Simulation summary

Task: estimate the PBEsol result for the (010) surface of CaSn2Te3 (Immm) (9.4 Å film).
Answer: ionisation energy 4.1 eV

Task: estimate the PBEsol result for the (10$\bar{1}$1) surface plane of rhombohedral GeSi$_5$ (No. 155) (11.1-Å-thick slab passivated with hydrogen).
Answer: ionisation energy 4.6 eV

Task: estimate the PBEsol result for the (11$\bar{2}$0) surface plane of rhombohedral B$_4$PAsSb$_2$ (No. 160) (7.0 Å thick film).
Answer: ionisation energy 5.1 eV

Task: estimate the N12 result for a sheet of In7GaSe8 (Cm) (1 layer) (remark: doubtful).
Answer: ionisation energy 5.6 eV

Task: estimate the HISS+SOC result for a freestanding sheet of monoclinic BiSbSe$_2$Te (No. 11) (2-layer slab).
Answer: ionisation energy 5.9 eV

Q: What does HSE12s give for a freestanding sheet of monoclinic As$_2$O$_3$ (arsenious oxide) (No. 5) (4-layer slab)?
A: The ionisation energy is 6.7 eV.

Q: What does r2SCAN give for the (001) surface of ScSbTe (Pnma) (14.5 Å film)?
A: The ionisation energy is 4.7 eV.

Q: What does r2SCAN give for the (10$\bar{1}$0) surface plane of rhombohedral Pb$_3$SnS$_4$ (No. 166) (4.8 Å thick film)?
A: The ionisation energy is 5.0 eV.

Q: What does r2SCAN give for the (001) surface of AgGaOS (P21/c) (8.7 Å film)?
A: The ionisation energy is 6.4 eV.

Q: What does rev-vdW-DF2 give for a freestanding sheet of orthorhombic As$_5$P (No. 39) (1-layer slab) (remark: doubtful)?
A: The ionisation energy is 4.5 eV.

Q: What does HSE06 give for the (010) surface of MgCdTe2 (C2/m) (8.4 Å film)?
A: The ionisation energy is 5.3 eV.

Task: estimate the r2SCAN+SOC result for the (11$\bar{2}$0) surface plane of rhombohedral SrMgSe$_2$ (No. 166) (10.3 Å thick film).
Answer: ionisation energy 4.4 eV

Q: What does HISS give for the (001) surface plane of beta-osmium tetraphosphide (11.7 Å thick film)?
A: The ionisation energy is 5.7 eV.

Task: estimate the BEEF-vdW result for the (100) surface plane of monoclinic ScBiS$_3$ (No. 11) (18.3 Å thick film).
Answer: ionisation energy 6.8 eV

Q: What does r2SCAN give for the (001) surface plane of orthorhombic NaP (sodium monophosphide) (No. 19) (10.0 Å thick film)?
A: The ionisation energy is 2.6 eV.

Q: What does PBEsol give for the (010) surface plane of monoclinic HgGeSe (No. 11) (9.9 Å thick film)?
A: The ionisation energy is 4.6 eV.

Q: What does LDA give for a (100) thin film of KMnF$_3$ (potassium trifluoromanganate) (≈9 Å thick, F → Br substitution at the outermost F sites)?
A: The ionisation energy is 5.3 eV.

Q: What does HSE06 give for the (100) surface plane of orthorhombic Ca$_2$ZnO$_3$ (No. 36) (11.2 Å thick film)?
A: The ionisation energy is 4.2 eV.

Task: estimate the HSE06 result for the (010) surface plane of orthorhombic KTlCdSnTe$_4$ (No. 23) (8.4 Å thick film).
Answer: ionisation energy 6.0 eV

Q: What does LDA give for the (100) surface plane of tetragonal AgCd$_2$AlSe$_4$ (No. 121) (6.0 Å thick film)?
A: The ionisation energy is 5.7 eV.

Q: What does r2SCAN+D4 give for the (010) surface plane of orthorhombic In$_4$HgSe$_3$ (No. 31) (8.0 Å thick film)?
A: The ionisation energy is 4.2 eV.

Q: What does HSE06 give for the (11$\bar{2}$0) surface plane of rhombohedral Ga$_3$AlP$_3$Sb (No. 160) (7.9 Å thick film)?
A: The ionisation energy is 5.5 eV.

Q: What does HSE12 give for the (001) surface plane of ullmannite-type IrSbSe (12.4 Å thick film)?
A: The ionisation energy is 5.5 eV.

Q: What does rVV10 give for a freestanding sheet of rhombohedral HfZr$_2$S$_3$Se$_3$ (No. 146) (3-layer slab) (remark: doubtful)?
A: The ionisation energy is 6.0 eV.